Sn6V5Ta [Immm] by DFT-PBEsol -> polycrystalline longitudinal sound velocity 5.254 km/s, S-wave velocity of the polycrystalline material 3.013 km/s, Debye characteristic temperature from elastic data 367.8 K
ZnCuAgSiTe2Se2 [P1] by HISS -> polycrystalline longitudinal sound velocity 3.959 km/s, S-wave velocity of the polycrystalline material 2.067 km/s, Debye characteristic temperature from elastic data 234.4 K
NiSrBa2O4 [C2/c] by DFT-PBEsol -> polycrystalline longitudinal sound velocity 4.756 km/s, S-wave velocity of the polycrystalline material 2.551 km/s, Debye characteristic temperature from elastic data 330.4 K
SnPdTi6 [Pm-3] by DFT-PBEsol -> polycrystalline longitudinal sound velocity 5.710 km/s, S-wave velocity of the polycrystalline material 2.983 km/s, Debye characteristic temperature from elastic data 391.4 K
Pd8CuCo [Cmmm] by DFT-PBEsol -> polycrystalline longitudinal sound velocity 4.986 km/s, S-wave velocity of the polycrystalline material 2.386 km/s, Debye characteristic temperature from elastic data 332.2 K
Y2AgHgGa4Al2 [C222] by DFT-PBEsol -> polycrystalline longitudinal sound velocity 4.526 km/s, S-wave velocity of the polycrystalline material 2.477 km/s, Debye characteristic temperature from elastic data 308.5 K
MgSiAsP [I2_12_12_1] by DFT-r2SCAN -> polycrystalline longitudinal sound velocity 6.337 km/s, S-wave velocity of the polycrystalline material 3.442 km/s, Debye characteristic temperature from elastic data 407.9 K
Ir10CrTa [C2/m] by DFT-PBEsol -> polycrystalline longitudinal sound velocity 5.585 km/s, S-wave velocity of the polycrystalline material 3.267 km/s, Debye characteristic temperature from elastic data 446.8 K
CoFeNbSi [F-43m] by MACE-MPA-0 (machine-learned potential) -> polycrystalline longitudinal sound velocity 6.907 km/s, S-wave velocity of the polycrystalline material 3.018 km/s, Debye characteristic temperature from elastic data 441.4 K
PdTiGe [F-43m] by SevenNet-0+D3(BJ) (machine-learned potential) -> polycrystalline longitudinal sound velocity 4.575 km/s, S-wave velocity of the polycrystalline material 1.177 km/s, Debye characteristic temperature from elastic data 155.6 K
CrMo3Ru2 [R-3m] by DFT-HSE06 -> polycrystalline longitudinal sound velocity 6.495 km/s, S-wave velocity of the polycrystalline material 3.408 km/s, Debye characteristic temperature from elastic data 466.9 K
Al3GaIn2As4Sb2 [Cm] by DFT-PBEsol -> polycrystalline longitudinal sound velocity 4.480 km/s, S-wave velocity of the polycrystalline material 2.468 km/s, Debye characteristic temperature from elastic data 274.6 K